First-principles data

Compound & Space group & System & Method & γ$_{surf}$ [J m⁻²] \\
\hline
(10$\bar{1}$0)-oriented Au$_{2}$BaMgZn$_{2}$ surface & #164 & 11.7 Å thick & r²SCAN & 1.0 \\
(110)-oriented CuLaMgZn surface & #216 & 12.2 Å thick & PET-MAD-S 1.6 (machine-learned potential) & 0.9 \\